## V3Cr3Ga2 in Pmm2, +3.38% shear strain between [001] and [010]
GGA-PBE results
density of states N(E) averaged over approximately EF ± 0.2 eV: 1.024 states/eV per atom
strain energy per atom: 3.114 meV atom⁻¹
shear stress: 2.347 GPa

## MoHf2NbC4 in Cmm2
GGA-PBE results
density of states N(E) averaged over approximately EF ± 0.2 eV: 0.729 states/eV per atom

## TaInAs2O in C2/m, under 12 GPa
GGA-PBEsol results
remark: doubtful
density of states N(E) averaged over approximately EF ± 0.2 eV: 0.075 states/eV per atom

## Pd3AgCuIn in P3m1
GGA-PBEsol results
density of states N(E) averaged over approximately EF ± 0.2 eV: 0.361 states/eV per atom

## WTaCSi in R3m
rSCAN results
density of states N(E) averaged over approximately EF ± 0.2 eV: 0.702 states/eV per atom
Fermi velocity averaged over the Fermi surface: 4.311 10⁵ m/s

## Mn2Nb2TaSc in Imm2
GGA-PBE results
density of states N(E) averaged over approximately EF ± 0.2 eV: 0.717 states/eV per atom

## Zn2SeTe, sheet
GGA-PBEsol results
density of states N(E) averaged over approximately EF ± 0.2 eV: 0.276 states/eV per atom

## TiTaW2Mo4 in R-3m, +1% biaxial strain in the (0001) plane
GGA-PBE results
density of states N(E) averaged over approximately EF ± 0.2 eV: 0.622 states/eV per atom

## Nb, under 10 GPa
r²SCAN results
density of states N(E) averaged over approximately EF ± 0.2 eV: 1.376 states/eV per atom
Fermi velocity averaged over the Fermi surface: 6.166 10⁵ m/s

## Pt2CoFe in Cmmm
PW91 results
density of states N(E) averaged over approximately EF ± 0.2 eV: 0.932 states/eV per atom
Fermi velocity averaged over the Fermi surface: 3.280 10⁵ m/s
spin polarisation in the vicinity of the Fermi level: -57.92 %
max. atomic spin moment ms: 3.028 Bohr magnetons

## RuTa in P4/mmm
GGA-PBEsol results
density of states N(E) averaged over approximately EF ± 0.2 eV: 0.975 states/eV per atom
Fermi velocity averaged over the Fermi surface: 4.968 10⁵ m/s
polycrystalline shear modulus in the Voigt-Reuss-Hill approximation: 77.97 GPa
Hill Young's modulus EH: 213.6 GPa
single-crystal elastic constant C11: 413.4 GPa
single-crystal elastic constant C12: 195.3 GPa
experimental value: Young's modulus = 250 GPa (L1_0)

## IrRu3 in Pmm2, (001) biaxial strain, ε = +1.5%
revTPSS results
density of states N(E) averaged over approximately EF ± 0.2 eV: 0.884 states/eV per atom